Compound, Space group, Method, Result
Y3Mg3PtSi2, P-62m, r2SCAN, mean Bader basin volume (Y) 16.9 Å³; mean Bader basin volume (Mg) 6.9 Å³; mean Bader basin volume (Pt) 47.1 Å³; mean Bader basin volume (Si) 37.0 Å³
Y₃Mg₃N, No. 227, r2SCAN, mean Bader basin volume (Y) 19.8 Å³; mean Bader basin volume (Mg) 19.8 Å³; mean Bader basin volume (N) 18.1 Å³
MgNb₃Co₈, No. 156, r2SCAN, mean Bader basin volume (Mg) 5.2 Å³; mean Bader basin volume (Nb) 14.8 Å³; mean Bader basin volume (Co) 13.3 Å³
CaY₅Se₆, No. 12, r2SCAN, mean Bader basin volume (Ca) 13.3 Å³; mean Bader basin volume (Y) 16.3 Å³; mean Bader basin volume (Se) 32.4 Å³
NaUF₅·H₂O, No. 14, r2SCAN+U, mean Bader basin volume (Na) 8.7 Å³; mean Bader basin volume (U) 15.1 Å³; mean Bader basin volume (O) 19.0 Å³; mean Bader basin volume (H) 2.0 Å³; mean Bader basin volume (F) 13.8 Å³
ScAuAl2, Cmcm, r2SCAN, mean Bader basin volume (Sc) 12.0 Å³; mean Bader basin volume (Au) 34.1 Å³; mean Bader basin volume (Al) 12.6 Å³
Ni7Ge2Si, I4/mmm, r2SCAN, mean Bader basin volume (Ni) 11.6 Å³; mean Bader basin volume (Ge) 13.9 Å³; mean Bader basin volume (Si) 11.1 Å³
PrCo₂Ga, No. 10, r2SCAN, mean Bader basin volume (Pr) 21.2 Å³; mean Bader basin volume (Co) 17.2 Å³; mean Bader basin volume (Ga) 15.6 Å³
Ca2CoNbO6, P21/m, r2SCAN+U, mean Bader basin volume (Ca) 11.4 Å³; mean Bader basin volume (Co) 7.8 Å³; mean Bader basin volume (Nb) 8.6 Å³; mean Bader basin volume (O) 12.8 Å³
RbK₂LuV₂O₈, No. 164, r2SCAN, mean Bader basin volume (Rb) 26.1 Å³; mean Bader basin volume (K) 18.7 Å³; mean Bader basin volume (Lu) 11.8 Å³; mean Bader basin volume (V) 7.5 Å³; mean Bader basin volume (O) 17.2 Å³
Y₂Cr₂C₃, No. 12, r2SCAN, mean Bader basin volume (Y) 14.6 Å³; mean Bader basin volume (Cr) 11.0 Å³; mean Bader basin volume (C) 14.4 Å³
Mg(BF₄)F, No. 15, r2SCAN, mean Bader basin volume (Mg) 4.5 Å³; mean Bader basin volume (B) 1.0 Å³; mean Bader basin volume (F) 15.1 Å³
TiNiRhIn, No. 216, r2SCAN, mean Bader basin volume (Ti) 10.0 Å³; mean Bader basin volume (Ni) 14.3 Å³; mean Bader basin volume (Rh) 19.5 Å³; mean Bader basin volume (In) 15.8 Å³
SrGa3Al9O19, P63/mmc, r2SCAN, mean Bader basin volume (Sr) 15.7 Å³; mean Bader basin volume (Ga) 8.3 Å³; mean Bader basin volume (Al) 3.1 Å³; mean Bader basin volume (O) 12.3 Å³
Ba6Co2ON6, R-3, r2SCAN, mean Bader basin volume (Ba) 26.5 Å³; mean Bader basin volume (Co) 14.6 Å³; mean Bader basin volume (O) 15.4 Å³; mean Bader basin volume (N) 17.5 Å³
Rb₃Cr(OH)₆, No. 167, r2SCAN+U, mean Bader basin volume (Rb) 25.4 Å³; mean Bader basin volume (Cr) 7.9 Å³; mean Bader basin volume (O) 16.5 Å³; mean Bader basin volume (H) 3.3 Å³
Hf₄Ru₃Zn, No. 47, r2SCAN, mean Bader basin volume (Hf) 13.5 Å³; mean Bader basin volume (Ru) 21.8 Å³; mean Bader basin volume (Zn) 17.3 Å³
RhIn₆Bi₂, No. 189, r2SCAN+rVV10, mean Bader basin volume (Rh) 21.2 Å³; mean Bader basin volume (In) 23.8 Å³; mean Bader basin volume (Bi) 32.8 Å³
RbMgHF₂, No. 123, r2SCAN, mean Bader basin volume (Rb) 21.8 Å³; mean Bader basin volume (Mg) 5.1 Å³; mean Bader basin volume (H) 12.2 Å³; mean Bader basin volume (F) 14.3 Å³
LaSe₂F, No. 8, r2SCAN, mean Bader basin volume (La) 20.2 Å³; mean Bader basin volume (Se) 29.7 Å³; mean Bader basin volume (F) 12.3 Å³
MgRhTeO6, P-31c, r2SCAN, mean Bader basin volume (Mg) 5.0 Å³; mean Bader basin volume (Rh) 10.8 Å³; mean Bader basin volume (Te) 8.7 Å³; mean Bader basin volume (O) 12.7 Å³
RbLiMnSe₂, No. 119, r2SCAN+rVV10, mean Bader basin volume (Rb) 28.1 Å³; mean Bader basin volume (Li) 3.5 Å³; mean Bader basin volume (Mn) 15.1 Å³; mean Bader basin volume (Se) 38.4 Å³
BaMgSn, P63/mmc, r2SCAN, mean Bader basin volume (Ba) 32.2 Å³; mean Bader basin volume (Mg) 12.1 Å³; mean Bader basin volume (Sn) 62.1 Å³
Ni₆RhPt₅, No. 71, r2SCAN, mean Bader basin volume (Ni) 9.9 Å³; mean Bader basin volume (Rh) 14.3 Å³; mean Bader basin volume (Pt) 16.4 Å³
Ba3SrCl4F4, P4mm, r2SCAN, mean Bader basin volume (Ba) 24.0 Å³; mean Bader basin volume (Sr) 17.9 Å³; mean Bader basin volume (Cl) 31.0 Å³; mean Bader basin volume (F) 14.1 Å³
KEu2I5, P21/c, r2SCAN+rVV10, mean Bader basin volume (K) 23.3 Å³; mean Bader basin volume (Eu) 22.2 Å³; mean Bader basin volume (I) 48.0 Å³
Cs3TlW2S8, P-3m1, r2SCAN+rVV10, mean Bader basin volume (Cs) 39.4 Å³; mean Bader basin volume (Tl) 28.7 Å³; mean Bader basin volume (W) 15.3 Å³; mean Bader basin volume (S) 35.5 Å³
Y₂Rh₅InGe₂, No. 127, r2SCAN, mean Bader basin volume (Y) 14.3 Å³; mean Bader basin volume (Rh) 19.6 Å³; mean Bader basin volume (In) 17.9 Å³; mean Bader basin volume (Ge) 13.5 Å³
Tl3Cu2SnBr9, P-3m1, r2SCAN+rVV10, mean Bader basin volume (Tl) 32.5 Å³; mean Bader basin volume (Cu) 11.8 Å³; mean Bader basin volume (Sn) 16.8 Å³; mean Bader basin volume (Br) 32.0 Å³
Cs₃NaZn₂Sn₂, No. 6, r2SCAN, mean Bader basin volume (Cs) 43.0 Å³; mean Bader basin volume (Na) 15.2 Å³; mean Bader basin volume (Zn) 30.3 Å³; mean Bader basin volume (Sn) 59.4 Å³
HfFeGe, No. 62, r2SCAN, mean Bader basin volume (Hf) 14.2 Å³; mean Bader basin volume (Fe) 13.6 Å³; mean Bader basin volume (Ge) 19.4 Å³
Zr₃NiSb₇, No. 62, r2SCAN, mean Bader basin volume (Zr) 15.5 Å³; mean Bader basin volume (Ni) 14.3 Å³; mean Bader basin volume (Sb) 27.2 Å³